[r2SCAN meta-GGA] Mg₂RuPt₉ [P4/mmm, no. 123]: Fermi-level density of states = 0.71 per eV per atom